crystal  space group  system  theory  result
Ta5Ru  Cmmm  +3% shear strain between [010] and [100]  GAM  density of states within about 0.2 eV of the Fermi level 0.833 states/eV per atom; energy relative to the unstrained cell 5.836 meV/atom; shear stress 3.523 GPa
hexagonal RbCuSe  No. 194  -  LDA  volume 24.2 Å³ per atom